Calculated properties

Sr3Au2Sb2 (C2/m) by r2SCAN+rVV10 => states at the Fermi level per eV per atom of its element (Sr 4d) 0.33, states at the Fermi level per eV per atom of its element (Au 5d) 0.062, states at the Fermi level per eV per atom of its element (Sb 5s) 0.034, states at the Fermi level per eV per atom of its element (Sb 5p) 0.66